{"formula": "pyrite-type lead dioxide", "sg": "#205", "case": "+1% [111] uniaxial strain", "xc": "r2SCAN", "energy relative to the unstrained cell [meV/atom]": 0.674, "uniaxial stress, positive in tension [GPa]": 1.901}
{"formula": "LiSr2AgP2", "sg": "#187", "xc": "AM05", "bulk modulus [GPa]": 54}